Calculated properties

Formula, Symmetry, Theory, Result
AlPt2Ca2, C2/c, r²SCAN, Vzz(Ca) 3.08 ×10²¹ V/m²; EFG asymmetry parameter η at the Ca site 0.93; abs(CQ) for Ca 3.04 MHz; highest NQR transition frequency for Ca 0.591 MHz; Vzz(Al) -2.31 ×10²¹ V/m²; EFG asymmetry parameter η at the Al site 0.49
Ga3Ru2Ca, P6/mmm, r²SCAN, "ħω_p (intraband, unscreened) 3.78 eV; smallest principal Drude plasma energy ħω_p 2.58 eV; lowest plasmon frequency 5.46 eV; opaque-surface solar absorptance α_sol 48 %; visible light transmittance of a 10 nm film 34 %; width of the hyperbolic region 0.00 eV"